Computed values

[HSE] FeRh4AuGa2 (space group P4/mmm) (remark: doubtful: it relaxed to a cell whose proportions differ from the given one's by over 8%): magnetic moment = 0.65 Bohr magnetons per atom
[MGGAC] PdGeS3, In substituting for Pd in a sheet, 1 in 4 (remark: doubtful): work function Φ = 5.10 eV
[r²SCAN] scandium palladium silicide (ScPdSi) (space group P31m), V_Pd[0] center, 27-atom cell, μi = μi(pure element): formation enthalpy = 2.74 eV
[GGA-PBEsol] intermetallic CaHf2Ir2 (space group I4/mmm): elastic stiffness c33 = 206.9 GPa, elastic stiffness c44 = 30.63 GPa, νH = 0.378, isotropic aggregate VP = 3.848 km/s, transverse elastic wave velocity in the polycrystal = 1.706 km/s, Debye temperature derived from elastic moduli = 206.1 K